First-principles data

1. RhSi in Pnma, dissolved Os, rich limits set by the pure elements or spontaneous vacancies, ignoring other compounds: r2SCAN meta-GGA (remark: this method missed its lab check) equilibrium activation energy Q for diffusion via Rh vacancies in the Rh-rich limit, measured from its lowest-energy site 6.05 eV, equilibrium activation energy for diffusion by the Rh vacancy mechanism, relative to its most stable site (Si-rich limit) 4.36 eV